Computed values

Mn4Ir3PtSn4 (P-43m) / optB88-vdW (remark: not the ground state; doubtful: it includes the strain energy of another functional's geometry) / E_mix (ref. MnPtSn and MnIrSn, both F-43m) 0.808 meV per atom